PET-MAD-S 1.6 (machine-learned potential) run on 2H-SiGe finished: ΔE relative to I-4m2 = -413.7 meV/atom